Calculations on a surface O atom (bonded to 2 Hf, and to Zr of the adsorbate; 0.2 Å below the adsorbate-free surface's top heavy atom) beside intact adsorbed ZrCl4 on fluorinated (001)-oriented m-HfO₂ slab with 7.6 bridge-bonded F atoms per nm² (coverage = 0.95/nm2) with HSE06 ΔSCF on r²SCAN+rVV10 geometries (remark: its lab check passed, but had no case like this; one of several forms of this termination; the surface is metastable, as it has a lower form) yield an O 1s binding energy (referenced to the vacuum level of the adsorbate-free surface, calibrated to one measured line) of 536.56 eV and a ΔE_B(O 1s) relative to the substrate line of 0.08 eV.

With r2SCAN, we obtain for an O atom (bonded to 2 Ga and 1 Zn; 3.35 Å from the defect) at an O vacancy (charge 0; the missing O was bonded to 2 Ga and 1 Zn; nearest metals Zn at 1.6 Å, Ga at 1.7 Å, Ga at 2.4 Å, Ga at 3.1 Å and Ga at 3.2 Å) in amorphous Ga-Zn-O with Ga:Zn = 2:1 (remark: such values missed their lab check; a learned potential made the glass; the sign means little, as η is near 1) a ¹⁷O quadrupole coupling constant (C_Q) of 5.16 MHz and a η_Q of 0.91.

With r2SCAN, we obtain for a Be substitutional on Ta (Be_{Ta}) in anosovite-type Ta₃N₅ (8f Wyckoff site, 6 N neighbours, mean distance 2.09 Å) a closest beryllium–nitrogen distance, charge state +1 of 1.72 Å, a Be dopant offset from the lattice site at q = +1 of 0.62 Å, a closest beryllium–nitrogen distance, charge state -3 of 1.64 Å and a Be dopant offset from the lattice site at q = -3 of 0.78 Å.

Calculations on the Zr-Mg pair (Zr_{Al}–Mg_{Al}) in 2H-AlN (charge -1, spin 1/2, about Cs symmetry, nucleus: Zr with 5 N at 1.99 to 2.73 Å, part of the defect and with the most spin) with PBEsol on HSE06 geometries (remark: hardly checked against measurements for such a metal; the orbital term is left out, and may be large; the isotropic part lacks core polarization) yield a ⁹¹Zr anisotropic hyperfine coupling constant b (A∥ = a + 2b) of 18.0 MHz.

Calculations on the tetragonal (P42/nmc) phase of Hf₀.₂₅Zr₀.₇₅O₂ doped with Sc on 12.5% of cation sites, with 3.12% of the O sites vacant for charge compensation (zero external stress, random alloy modelled by one Zr₂₁Hf₇Sc₄O₆₂ SQS) with HSE06 on r²SCAN+rVV10 geometries (remark: not checked against measurements) yield a highest occupied state relative to that of the ferroelectric Pca2_1 phase (anion alignment) of -0.14 eV and a ΔE_CBM vs polar Pca21 phase (anion alignment) of 0.32 eV.

With r²SCAN+rVV10//rev-vdW-DF2, we obtain for the reaction CH2C(CH)NCCHN* → CH2C(C)NCCHN* + H* on Co/Si-terminated CoSi2(110) (remark: not checked against measurements) a reaction energy E_rxn, non-interacting separate adsorbates of 0.94 eV.

Calculations on an F atom (bonded to 2 La of the surface) of reacted SF6 (split into F4S (on La) and 2 × F (on La)) on clean hexagonal La₂O₃(0001) (coverage = 0.83/nm2) with HSE06 ΔSCF on r²SCAN+rVV10 geometries (remark: not checked against measurements; other products may be lower; a little less sure, as it converged slowly) yield a ΔBE(F 1s) vs. F bonded to S in SF₆(g) of -6.34 eV.

Calculations on the reaction O-H* + Cr(acac)3 → O-Cr(acac)2* + Hacac (first ligand exchange) on α-cristobalite SiO₂(101) terminated by 4.9 non-geminal single silanol groups per nm² (surface supercell of 1.63 nm²) with RPBE//r²SCAN+rVV10 (remark: not checked against measurements; a structure isn't fully relaxed) yield an adsorption energy before reaction (negative if bound) of 0.22 eV, an energy of reaction between isolated reactants and isolated products of 0.86 eV, an E_rxn at the most stable site found (separated products vs. separated reactants) of 0.69 eV and an E(adsorbed products) − E(separated reactants), before desorption of 0.87 eV.